crystal & case & theory & remark & dopant E$_{seg}$ vs. mid-film position (favorable if negative) [eV per N] \\
\hline
freestanding HfO$_2$ membrane with (001) faces and 6 cation layers, derived from the monoclinic P21/c polymorph & 2×1 cell, bare, doped with 2 N for O and 1 O vacancy per 53 Å² cell, dopants in the second cation layer & PBEsol on r2SCAN+rVV10 geometries & the same calculation in r2SCAN+rVV10 missed its lab check & -0.019 \\
vacuum-separated ZrO$_2$ (100) slab containing 6 cation planes and constructed from the non-centrosymmetric orthorhombic structure (space group Pca2_1) & polar axis c, 1×2 cell, bare, doped with 2 N for O and 1 O vacancy per 51 Å² cell, dopants in the outermost cation layer & LDA on r2SCAN+rVV10 geometries & the same calculation in r2SCAN+rVV10 missed its lab check; the doped film is only metastable; the doped film is only metastable with the dopants in the middle & -0.343 \\